Simulation summary

## rutile tin dioxide, Nb_Sn–In_Sn, charge +1, spin 1/2, about Cs symmetry, nucleus: Sn with 6 O at 2.05 to 2.08 Å, 4.77 Å from the atom with the most spin, mean of 2 alike
PBEsol on HSE06 geometries results
remark: the isotropic part lacks core polarization
isotropic ¹¹⁹Sn hyperfine coupling a: 25.7 MHz
axial ¹¹⁹Sn hyperfine coupling b (A∥ = a + 2b): -0.18 MHz